Calculated properties

compound; symmetry; system; functional; remark; E_form [eV atom⁻¹]
WInO4; P21/c; -; DFT (PBEsol); -; -1.89
ZnZr2N; Cmcm; -; hybrid DFT (HSE06); -; -1.11
ordered Al0.25In0.75S; Pm; -; DFT (PBEsol); -; -0.60
RhMnCl6; C2; ultrathin sheet, 1 layer; DFT (r2SCAN); doubtful: it includes the strain energy of another functional's geometry; -1.07
Ga9Ag2Mg3; Immm; -; r²SCAN+SOC; doubtful: it includes the strain energy of another functional's geometry; -0.06
ordered Zr0.5Ti0.5Fe; P4/mmm; -; PET-OMat-S (machine-learned potential); -; -0.28
ordered Bi4Se0.5S2.5; C2/m; -; PET-OMAD-S (machine-learned potential); doubtful: it includes the strain energy of another functional's geometry; -0.25
Ni3Mg2LiH9; P-3m1; -; SevenNet-0 (machine-learned potential); -; -0.24